DFT results

- SiH₃SiH₂SiH₂/NbSi₂(101̄2) (Si termination, CH₃O precoverage 7.8 nm⁻²), 1.53 nm² surface supercell: r2SCAN+rVV10//rev-vdW-DF2 (remark: the same calculation in rev-vdW-DF2 missed its lab check on clean surfaces; the surface itself rearranges; the layer rearranges into a higher form than its reference, and a lower one may exist) energy of formation from SiH₄(g) and H₂(g) 0.12 eV
- NH₂NH on Rh(211) with 1.7 hfac nm⁻² preadsorbed, 1.78 nm² cell, hfac: hexafluoroacetylacetonate: r2SCAN+rVV10//rev-vdW-DF2 (remark: the same calculation in rev-vdW-DF2 missed its lab check on clean surfaces; the layer rearranges into a higher form than its reference, and a lower one may exist; the layer has a lower arrangement that the search missed; the search may have missed a lower arrangement of the layer; the slab's lower magnetic state isn't used) energy of formation from NH₃(g) and H₂(g) 0.14 eV
- interstitial H near the interface of amorphous Al2O3 on ZnO(11-20), 0.8 Å into the ZnO from interface 1, bonded to 1 O at charge +1, bonded to 2 Zn at charge -1, Fermi level at the VBM of ZnO, against H2 molecules: r2SCAN meta-GGA (remark: one site in one model; not converged with the cell's size; its depth differs with its charge; not checked against measurements) ΔEf, charge state +1 -1.30 eV
- N_O defect in a-Ga-Zn-O (Ga/Zn = 2/1), O site, pre-defect bonds 1.82/1.95 Å to Ga and 1.98 Å to Zn, EF = EC, vs. ½N₂ and ½O₂: HSE06 hybrid DFT (remark: a learned potential made the glass; not checked against measurements, and a related check on crystals missed; one site in one model) ΔEf (charge +1) 5.29 eV, ΔEf (charge -1) 3.55 eV
- interstitial O atom near the interface of Al₂SiO₅ with GaN(0001), 4.6 Å into the amorphous Al2SiO5 from interface 2, the N face, (000-1), of GaN against Al2SiO5, bonded to 2 Al + 1 O at charge 0, bonded to 2 Al at charge -2, Fermi level at the VBM of GaN, against O2 molecules: HSE06 hybrid DFT (remark: one site in one model; not checked against measurements) ΔEf, charge state 0 1.00 eV
- chlorine substituting for oxygen in amorphous InGaZnO₄ with a low density of 5.24 g/cm³, at an O site with original Ga–O bonds of 1.86 and 1.90 Å and Zn–O bonds of 2.03 and 2.27 Å, EF at the CBM, referenced to ½Cl₂ and ½O₂: HSE06 hybrid DFT (remark: a learned potential made the glass; not checked against measurements; one site in one model; it settled at another place or with other bonds; includes a lasting rearrangement of the glass) ΔEf (charge +1) 1.63 eV
- a Si vacancy near the interface of SiO2 on relaxed Si0.25Ge0.75(001), 1.0 Å into the Si0.25Ge0.75 from interface 1, at a site bonded to 1 Ge + 1 O + 2 Si, Fermi level at the VBM of Si0.25Ge0.75, against Si: HISS (remark: one site in one model; the defect moves or rebonds away from this site; its rebonding leaves an atom further out short of a bond; not converged with the cell's size; not checked against measurements) ΔEf, charge state -3 6.56 eV
- Ge on Si's site near the interface of pseudomorphic Si0.75Ge0.25 on Si(001), 3.4 Å into the Si from interface 1, at a site bonded to 4 Si, Fermi level at the VBM of Si0.75Ge0.25, against Ge and Si: HISS (remark: one site in one model; not checked against measurements) ΔEf, charge state 0 0.01 eV
- CHOH adsorbed on Mo(321) precovered with 2.4 (Cp) per nm², 1.67 nm² cell: optB88-vdW//rev-vdW-DF2 (remark: the same calculation in rev-vdW-DF2 missed its lab check on clean surfaces; the layer has a lower arrangement that the search missed) formation energy E_f with respect to gaseous CH₄, H₂O and H₂ 0.88 eV
- an As vacancy near the interface of pseudomorphic In0.5Ga0.5As on InP(001), 9.6 Å into the In0.5Ga0.5As from interface 2, at a site bonded to 2 Ga + 2 In, Fermi level at the VBM of In0.5Ga0.5As, against grey As: r2SCAN meta-GGA (remark: one site in one model; not checked against measurements) ΔEf, charge state +3 3.28 eV, ΔEf, charge state +1 2.28 eV, ΔEf, charge state 0 2.79 eV, ΔEf, charge state -2 4.10 eV
- Hf-site Ga near the a-HfO₂/a-In₃GaZn₂O₈ interface, 5.8 Å into the amorphous HfO2 from interface 2, at a site bonded to 6 O, Fermi level at the VBM of amorphous In3GaZn2O8, against α-Ga and hcp Hf: HSE06 hybrid DFT (remark: one site in one model; a hybrid's energy for a metal is a doubtful reference; not checked against measurements) ΔEf, charge state +1 5.05 eV, ΔEf, charge state 0 6.76 eV, ΔEf, charge state -1 7.77 eV
- interstitial-type O defect near the boundary of non-crystalline ZrO₂ on non-crystalline SiO₂, 0.6 Å from interface 1 in a-ZrO₂, bonded to 2 O for q = +2 and to 2 Si + 1 Zr for q = -2, EF at the VBM of a-ZrO₂, relative to O₂ molecules: r2SCAN meta-GGA (remark: one site in one model; includes a wider rearrangement of the stack; the defect moves or rebonds away from this site; not converged with the cell's size; its depth differs with its charge; not checked against measurements) ΔEf, charge state -1 1.99 eV
- Zr(N(CH3)2)2Cp adsorbed on Al-terminated D023-ZrAl3(110): optB88-vdW//rev-vdW-DF2 (remark: the same calculation in rev-vdW-DF2 missed its lab check) formation energy relative to Zr(s), CH₄(g), NH₃(g) and H₂(g) 4.88 eV
- Al(CH3)2 adsorbed on Al/Ru-terminated RuAl(110): RPBE//rev-vdW-DF2 (remark: the same calculation in rev-vdW-DF2 missed its lab check; some starts fell apart, so it may be short-lived) formation energy (reference species: Al(s), CH₄(g), H₂(g)) 0.32 eV
- COH adsorbate on Ir(100): r2SCAN+rVV10//rev-vdW-DF2 (remark: the same calculation in rev-vdW-DF2 missed its lab check) formation energy E_f with respect to gaseous CH₄, H₂O and H₂ 0.73 eV
- CH₃C(CH₂)NH(ads) on HfN(100) with Hf/N termination: r2SCAN+rVV10//rev-vdW-DF2 (remark: the same calculation in rev-vdW-DF2 missed its lab check) formation energy E_f with respect to gaseous CH₄, NH₃ and H₂ 1.35 eV
- silicon vacancy near the interface between SiO₂ and Si₀.₇₅Ge₀.₂₅(110) strained to the Si lattice, 8.5 Å inside Si₀.₇₅Ge₀.₂₅ measured from interface 2, 1 Ge + 3 Si first neighbours, Fermi energy at the top of the Si₀.₇₅Ge₀.₂₅ valence band, μ_Si referenced to Si: HSE06 hybrid DFT (remark: one site in one model; a nearby site is lower; a lower state of another sort isn't counted; not checked against measurements) ΔEf, charge state +1 3.89 eV, ΔEf, charge state 0 3.62 eV, ΔEf, charge state -2 5.01 eV
- AlH(CH₃) adsorbed on Al/Ni-terminated NiAl(110) precovered with 1.2 iPr-dad per nm², 1.64 nm² cell, iPr-dad: 1,4-diisopropyl-1,4-diazabutadiene: RPBE//rev-vdW-DF2 (remark: the same calculation in rev-vdW-DF2 missed its lab check on clean surfaces) formation energy with respect to solid Al and gas-phase CH₄ 0.23 eV
- interstitial carbon near the 4H-SiC(11̄00)/SiO₂ interface, 2.4 Å into the 4H-SiC from interface 1, bonded to 1 C + 2 Si at charge +2, bonded to 1 C + 3 Si at charge -2, Fermi level at the VBM of 4H-SiC, against graphite: HISS (remark: one site in one model; its depth differs with its charge; not checked against measurements) ΔEf, charge state +2 3.31 eV, ΔEf, charge state +1 4.31 eV, ΔEf, charge state -1 8.91 eV, ΔEf, charge state -2 12.27 eV
- adsorbed H on SiCl-precovered (3.8 nm⁻²) Ni-terminated δ-Ni₂Si(100) (cell axes ordered b < a < c), 1.05 nm² surface supercell: rev-vdW-DF2 (remark: this method missed its lab check on clean surfaces) formation energy w.r.t. H₂ gas -0.33 eV, change in adsorption energy relative to the clean surface (positive = weaker binding) -0.06 eV
- Hf-site In near the a-HfO₂/a-InGaZn₄O₇ interface, located 1.1 Å from interface 2 within amorphous HfO₂, 6 O nearest neighbours, EF at VBM(a-InGaZn₄O₇), μ referenced to tetragonal In, hcp Hf: HSE06 hybrid DFT (remark: one site in one model; a hybrid's energy for a metal is a doubtful reference; not checked against measurements) ΔEf, charge state +1 6.02 eV, ΔEf, charge state 0 7.71 eV
- O₂ interstitial in amorphous In-Zn oxide with a cation ratio of In:Zn = 1:1, at a site beside a void where it rests at charge 0 as a triplet O2 molecule, with O bonded to no metal, and O bonded to In at 2.41 Å, In at 2.62 Å, Fermi level at the conduction band minimum, against O2 gas: HSE06 hybrid DFT (remark: a learned potential made the glass; not checked against measurements, and a related check on crystals missed; without dispersion; one site in one model) ΔEf (charge 0) 1.41 eV, ΔEf (charge -1) 0.57 eV, ΔEf (charge -2) 0.62 eV
- SiClN(CH₃)₂(ads) on CoSi₂(110) with Co/Si termination: r2SCAN+rVV10//rev-vdW-DF2 (remark: the same calculation in rev-vdW-DF2 missed its lab check) ΔE_form against gas-phase CH₄, NH₃, SiH₄, HCl and H₂ -0.40 eV
- atomic H adsorbed on Si-terminated tetragonal MoSi2(112) precovered with 4.8 H per nm², 1.65 nm² cell: optB88-vdW//rev-vdW-DF2 (remark: the same calculation in rev-vdW-DF2 missed its lab check on clean surfaces) formation energy w.r.t. H₂ gas -0.23 eV
- interstitial Si near the interface of HfO2/SiO2 on Si(001), 1.7 Å into the amorphous SiO2 from interface 2, the first interface of SiO2 with HfO2, bonded to 2 O at charge +2, bonded to 3 O + 1 Si at charge 0, Fermi level at the VBM of Si, against Si: r2SCAN meta-GGA (remark: one site in one model; includes a wider rearrangement of the stack; not converged with the cell's size; not checked against measurements) ΔEf, charge state +2 0.54 eV, ΔEf, charge state +1 1.46 eV
- interstitial O near the interface of monoclinic HfO2(001) on amorphous SiO2, 5.1 Å into the monoclinic HfO2 from interface 2, bonded to 3 Hf + 1 O at charge +2, bonded to 3 Hf at charge -2, Fermi level at the VBM of monoclinic HfO2, against O2 molecules: HISS (remark: one site in one model; not converged with the cell's size; not checked against measurements) ΔEf, charge state +2 -1.54 eV
- interstitial H near the interface of ZrO₂/SiO₂ on Si(001), 1.6 Å into the amorphous ZrO2 from interface 3, the second interface of SiO2 with ZrO2, bonded to 1 O at charge +1, bonded to 2 Zr at charge -1, Fermi level at the VBM of Si, against H2 molecules: HSE06 hybrid DFT (remark: one site in one model; its depth differs with its charge; not checked against measurements) ΔEf, charge state -1 1.37 eV
- CH2 adsorbed on Ru(0001) precovered with 5.9 C2H5 per nm², 1.02 nm² cell: RPBE//rev-vdW-DF2 (remark: the same calculation in rev-vdW-DF2 missed its lab check on clean surfaces; the layer rearranges into a higher form than its reference, and a lower one may exist) energy of formation from CH₄(g) and H₂(g) 1.57 eV, change in adsorption energy relative to the clean surface (positive = weaker binding) 0.63 eV
- SiH₂CH₃ adsorbed on the mixed nickel/silicon-terminated (111) face of NiSi already covered with 1.7 CH₂CHCH₂ species per square nanometer, 1.16 nm² surface supercell: r2SCAN+rVV10//rev-vdW-DF2 (remark: the same calculation in rev-vdW-DF2 missed its lab check on clean surfaces) formation energy E_f with respect to gaseous CH₄, SiH₄ and H₂ -0.77 eV, change in adsorption energy relative to the clean surface (positive = weaker binding) 0.04 eV
- H* on N-precovered, Si-terminated tetragonal WSi₂(112) (9.6 N/nm²), 1.24 nm² surface supercell: rev-vdW-DF2 (remark: this method missed its lab check on clean surfaces; the surface itself rearranges; the layer has a lower arrangement that the search missed; may include a further rebuilding of the surface) formation energy w.r.t. H₂ gas -1.41 eV, change in adsorption energy relative to the clean surface (positive = weaker binding) -0.84 eV
- Ga-site Hf near the a-HfO₂/a-InGaZnO₄ interface, 2.2 Å into the amorphous InGaZnO4 from interface 1, at a site bonded to 5 O, Fermi level at the VBM of amorphous InGaZnO4, against hcp Hf and α-Ga: HISS (remark: one site in one model; a hybrid's energy for a metal is a doubtful reference; not checked against measurements) ΔEf, charge state +1 -7.99 eV
- Me-amd adsorbed on Al/Cu-terminated θ-CuAl2(101), Me-amd: N,N'-dimethylacetamidinate: RPBE//rev-vdW-DF2 (remark: the same calculation in rev-vdW-DF2 missed its lab check) formation energy E_f with respect to gaseous CH₄, NH₃ and H₂ 4.65 eV